Computed values

the H interstitial at Si₃N₄/polar Al₀.₂₅Ga₀.₇₅N interfaces (in Si₃N₄ (amorphous), d = 5.4 Å from interface 2 with Al₀.₂₅Ga₀.₇₅N(0001̄), N face, bonded to 1 N and to 1 Si in charge states +1 and -1, respectively) was studied in HSE (remark: one site in one model; one charge is only metastable; includes a wider rearrangement of the stack; not converged with the cell's size; this method missed its lab check), where its transition level above valence band of Al0.25Ga0.75N (+1/0) equals 4.54 eV, its transition level below conduction band of Al0.25Ga0.75N (+1/0) equals -0.82 eV, its transition level above valence band of amorphous Si3N4 (+1/0) equals 3.84 eV and its transition level below conduction band of amorphous Si3N4 (+1/0) equals 0.60 eV.
an N dangling bond (backed by three Ga) near the interface of Al2O3 on Al0.25Ga0.75N(0001) (1.2 Å into the Al0.25Ga0.75N from interface 2, the N face, (000-1), of Al0.25Ga0.75N against Al2O3) was studied in HISS (remark: one site in one model; the same calculation in HSE06 failed its lab check on Si and SiC), where its transition level above valence band of Al0.25Ga0.75N (0/-1) equals 1.99 eV.